Calculated properties

[LDA] cubic NbIr7 [Fm-3m, no. 225], neutral interstitial carbon atom (C_i), 32-atom cell: electronic density of states near the Fermi level (within about 0.4 eV) = 0.744 states/eV per atom